First-principles data

r2SCAN ΔSCF on r2SCAN+rVV10 geometries gives a C atom (bonded to O and Co; one of 6 alike) of gaseous dicobalt hexacarbonyl tert-butylacetylene (CCTBA) (isolated molecular species) a core-level C 1s binding energy (from the vacuum level, calibrated to one measured line) of 293.16 eV, a core-level C 1s binding-energy shift (relative to C bonded to 4 H in gaseous CH4) of 2.32 eV, an initial-state part of the C 1s shift (relative to C bonded to 4 H in gaseous CH4) of 3.94 eV and a final-state (screening) part of the C 1s shift (relative to C bonded to 4 H in gaseous CH4) of -1.62 eV.

rev-vdW-DF2 predicts that SiCl(CH3)3 adsorbed on Mo(110) has a zero-point energy change on adsorption of 0 eV, a net Bader charge on the adsorbate of -0.06 e, a work function change on adsorption (one adsorbate per 1.12 nm²) of -1.12 eV and a highest harmonic wavenumber of the adsorbate of 3031 cm-1.

TASK on r2SCAN+rVV10 geometries predicts that Ta-doped 2H-MoS2 (P63/mmc, 12.5% of Mo sites substituted, 2.3×10²¹ cm⁻³) (layered bulk crystal, periodic neutral dopants, pristine r2SCAN+rVV10 cell, no SOC) (remark: not checked against measurements) has a Fermi level below the valence band edge (undoped host with as many holes in jellium) of 0.735 eV.

r2SCAN+rVV10 gives the reaction Hf(MeCp)2Me(OMe) → Hf(MeCp)2(OMe)* + Me* (Hf(MeCp)2Me(OMe) = methoxo(methyl)bis(methylcyclopentadienyl)hafnium) at a full inhibitor layer of butylphosphonic acid (bound by BuPO3H2 → PC4H10O3* + ½ H2; 5.4 per nm²) on bare Cu(111) (1.48 nm² cell) (remark: not checked against measurements; a surface atom is drawn up, over an unknown barrier; from a constrained structure, not a true saddle; the inhibitors move aside, over an unknown barrier; the top may be a constrained point on the way into the layer) a transition-state energy (relative to the separated reactants) of 2.78 eV and a shift of the transition-state energy by the inhibitor (inhibited less uninhibited surface, each at its best site) of 3.41 eV.

PBEsol gives ZrNiH (Cmcm) (r2SCAN structure, axes a < c < b) a mean Fermi velocity of 4.34 ×10⁵ m/s.

PW6B95-D3(BJ)//ωB97X-D3(BJ) gives the gas-phase reaction CoCp(CO) + HOSiH2OSiH2OH → CoH(OSiH2OSiH2OH)Cp(CO) (second reactant: a molecular model of a pair of neighbouring silanols; surface modeled: silica) (remark: not checked against measurements) a reaction enthalpy at 298 K of 16.9 kJ/mol.

HSE06 ΔSCF on r2SCAN geometries gives a F-on-O substitution adjacent to an As-on-Si substitution in α-quartz silicon(IV) oxide (P3_221, No. 154) (charge 0, atom: As with 3 O at 1.75 to 1.79 Å, part of the defect) (remark: such values missed their lab check) a core-level As 3d binding-energy shift (relative to As on Si's site at charge +1) of -3.38 eV.

optB88-vdW//rev-vdW-DF2 gives the (201) surface of IrSi (Pnma) (outer planes as cut: Si/Ir/IrSi/IrSi at depths of 0.0/0.4/0.6/1.6 Å, axes: 5.6 × 3.3 × 6.3 Å) (remark: not checked against measurements) a surface energy of 2.47 J/m².